Computed values

According to r²SCAN+rVV10, In2Se3 [C2/m, no. 12] (at 300 K) has a phonon frequency below which 50% of the heat is carried for a grain size of 100 nm of 38 1/cm and a phonon frequency below which 90% of the heat is carried for a grain size of 100 nm of 141 1/cm.
At the r2SCAN meta-GGA level, B2 ScRu [Pm-3m] shows an electron–phonon mass-enhancement parameter λ of 0.36, a relative contribution of the three lowest phonon branches to λ of 68 %, a SC transition temperature (Tc) of 0.15 K, an anisotropic superconducting transition temperature of 0.24 K, a McMillan T_c of 0.17 K and an Allen–Dynes T_c of 0.17 K.